DFT results

| crystal | symmetry | system | experiment | functional | work function Φ [eV] |
|---|---|---|---|---|---|
| Pd<sub>2</sub>Si | P-62m, no. 189 | (10-10)-oriented surface | Pd2Si (P-62m): work function = 5.1 eV (approximate mid-value of reported values) | GGA-PBEsol | 4.80 |
| Zr3Hg | Pm-3n | (221) surface | - | r²SCAN | 3.60 |
| BTa$_{4}$Zn | P4/mcc | (001) slab | - | r²SCAN | 4.80 |
| Sc<sub>2</sub>GaTe | P6<sub>3</sub>/mmc, no. 194 | (10-10)-oriented surface | - | DFT-LDA | 3.51 |